Calculated properties

Experiment gives CoS2 (Pa-3) a formation enthalpy of -140.2 kJ/mol (cattierite, 298 K).
Q: What does BEEF-vdW, with its ensemble's spread give for cattierite (CoS2)?
A: The ΔH_f is -0.30 eV atom⁻¹.